Compound & Symmetry & Method & Smallest first-neighbour distance of iodine [angstrom] & Longest center-to-vertex distance in the I coordination polyhedron [angstrom] \\
\hline
monoclinic BiRhI6 & C2 & r2SCAN+D3(BJ) & 2.692 & 3.052 \\
monoclinic Tl2HfBr2I4 & C2/m & DFT (r2SCAN) & 2.861 & 2.861 \\
monoclinic ordered Sr0.5Ca0.5I2 & P2/m & HSE06+D3 & 3.154 & 3.280 \\
monoclinic Sr4GeTeI2 & P2/m & DFT (r2SCAN) & 3.503 & 3.774 \\